Simulation summary

[r2SCAN] aluminium (space group Fm-3m, #225), (111) cleavage through a layer of interstitial H, H in the uncleaved crystal, H areal density 7.26 nm⁻², i.e. 1 per 2 primitive 2D cells, uncharged cell, interlayer spacing 2.30 Å at the cut (remark: estimated from the stress that remains): elongation along the sheet normal = 0.29 Å